Simulation summary

crystal & symmetry & system & theory & remark & result \\
\hline
Ru4Pt2CoNiAl8 & I4/mmm & - & PET-OMat-S (machine-learned potential) & - & mean atomic volume 13.4 Å3/atom \\
LiCa2AgCl6 & R3 & neutral Ca vacancy (site 2 of 2), 30-atom cell & PBEsol & doubtful & total magnetic moment per cell 1.912 μB \\